DFT results

When Ir₂B₃ (space group No. 194) is calculated with PET-OMat-S (machine-learned potential), the volume is 10.1 Å³/atom.
We ran HSE on Mo₂BaF₈ (space group No. 71) (remark: not the ground state) and found that its volume is 15.1 Å³/atom.